First-principles data

Within r2SCAN, Mg3AuIn [C2/m] is found to have a ρλ along the worst axis of 20.2 ×10⁻¹⁶ Ω m².
Within r2SCAN, tetragonal Cr2RhPt [I-4m2, tetragonal] is found to have a ρλ along the worst axis of 21.2 ×10⁻¹⁶ Ω m².
hexagonal Ba2Sr3InAl5 [P-6m2, hexagonal] was studied in r2SCAN, where its ρλ along the worst axis equals 33.9 ×10⁻¹⁶ Ω m².
Within r2SCAN, tetragonal La2Cu4Ga3Sn [P-4m2, tetragonal] is found to have a ρλ along the worst axis of 22.1 ×10⁻¹⁶ Ω m².
Within r2SCAN, hexagonal BaPd2Ag3 [P6/mmm, hexagonal] is found to have a ρλ along the worst axis of 18.3 ×10⁻¹⁶ Ω m².
tetragonal CoRh4Pt [P4/mmm, tetragonal] was studied in r2SCAN, where its ρλ along the worst axis equals 7.80 ×10⁻¹⁶ Ω m² and its degree of spin polarization of the current equals -5 %.
Within r2SCAN, orthorhombic Sr3Cu4Ga4 [Immm, orthorhombic] is found to have a ρλ along the worst axis of 33.5 ×10⁻¹⁶ Ω m².
tetragonal YMg2Cu2 [I4/mmm, tetragonal] was studied in r2SCAN, where its ρλ along the worst axis equals 10.6 ×10⁻¹⁶ Ω m².
Within r2SCAN+rVV10, CeTh3Bi4 [Cmmm] is found to have a ρλ along the worst axis of 20.0 ×10⁻¹⁶ Ω m² and a degree of spin polarization of the current of -7 %.
rhombohedral Ni2As3 [R-3c, rhombohedral] was studied in r2SCAN, where its ρλ along the worst axis equals 17.1 ×10⁻¹⁶ Ω m².
Within r2SCAN, orthorhombic La3Cu2Ge3 [Cmcm, orthorhombic] is found to have a ρλ along the worst axis of 48.1 ×10⁻¹⁶ Ω m².
Within r2SCAN, tetragonal CaGa3Al4 [P4/mmm, tetragonal] is found to have a ρλ along the worst axis of 55.0 ×10⁻¹⁶ Ω m².
tetragonal SrLa2Sb2 [P4/mbm, tetragonal] was studied in r2SCAN+rVV10, where its ρλ along the worst axis equals 94.6 ×10⁻¹⁶ Ω m².
monoclinic Bi2NiCrO6 [P21/c, monoclinic] was studied in r2SCAN+U, where its ρλ along the worst axis equals 66.2 ×10⁻¹⁶ Ω m² and its degree of spin polarization of the current equals 100 %.
Within r2SCAN, tetragonal Ni15ZnSi4 [P4/mmm, tetragonal] is found to have a ρλ along the worst axis of 43.2 ×10⁻¹⁶ Ω m² and a degree of spin polarization of the current of 20 %.
monoclinic Y6GeTe3S2 [C2/m, monoclinic] was studied in r2SCAN+rVV10, where its ρλ along the worst axis equals 45.6 ×10⁻¹⁶ Ω m².
Within r2SCAN, trigonal Hf3C2N [P-3m1, trigonal] is found to have a ρλ along the worst axis of 26.8 ×10⁻¹⁶ Ω m².
orthorhombic Nb3NiN [Cmcm, orthorhombic] was studied in r2SCAN, where its ρλ along the worst axis equals 14.8 ×10⁻¹⁶ Ω m² and its degree of spin polarization of the current equals -1 %.
Within r2SCAN, tetragonal Y2Ir4AlGe3 [P-4m2, tetragonal] is found to have a ρλ along the worst axis of 21.5 ×10⁻¹⁶ Ω m².
Within r2SCAN, LaZn2Ge [P4/mmm] is found to have a ρλ along the worst axis of 14.1 ×10⁻¹⁶ Ω m².
Within r2SCAN, Sc6As2Se3S [C2/m] is found to have a ρλ along the worst axis of 27.3 ×10⁻¹⁶ Ω m².
Within r2SCAN, TiTa5C3 [C2/m] is found to have a ρλ along the worst axis of 20.2 ×10⁻¹⁶ Ω m².
Ce2YbPdPt2Sn3 [Amm2] was studied in r2SCAN, where its ρλ along the worst axis equals 53.1 ×10⁻¹⁶ Ω m².
Within r2SCAN, tetragonal YRhGaAl4 [P4/mmm, tetragonal] is found to have a ρλ along the worst axis of 27.2 ×10⁻¹⁶ Ω m².
Within r2SCAN, tetragonal Mg2Pd8As [P4/mmm, tetragonal] is found to have a ρλ along the worst axis of 14.4 ×10⁻¹⁶ Ω m².
Within r2SCAN+rVV10, La2YInN [P4/mmm] is found to have a ρλ along the worst axis of 24.6 ×10⁻¹⁶ Ω m².
Within r2SCAN, orthorhombic Y2Ga3Si [Pmm2, orthorhombic] is found to have a ρλ along the worst axis of 24.2 ×10⁻¹⁶ Ω m².
Within r2SCAN, monoclinic Zr2Ta4In3C3 [C2/c, monoclinic] is found to have a ρλ along the worst axis of 45.1 ×10⁻¹⁶ Ω m².
tetragonal DyCu2Si2 [I4/mmm, tetragonal] was studied in r2SCAN, where its ρλ along the worst axis equals 17.0 ×10⁻¹⁶ Ω m².
Within r2SCAN, triclinic Cu7Zn4Al [P-1, triclinic] is found to have a ρλ along the worst axis of 10.4 ×10⁻¹⁶ Ω m².
monoclinic Cs3P2 [C2/c, monoclinic] was studied in r2SCAN+rVV10, where its ρλ along the worst axis equals 181 ×10⁻¹⁶ Ω m² and its degree of spin polarization of the current equals -100 %.
Zr3TiIn2 [Cmmm] was studied in r2SCAN, where its ρλ along the worst axis equals 30.4 ×10⁻¹⁶ Ω m².